First-principles data

formula & case & theory & remark & minimum segregation energy over all sites, relative to a substitutional site in bulk Mo (negative if bound) [eV] \\
\hline
W at a Σ3(110) twist GB in bcc Mo & areal solute density 1/0.84 nm⁻² & RPBE & the same calculation in r2SCAN missed its lab check & 0.01 \\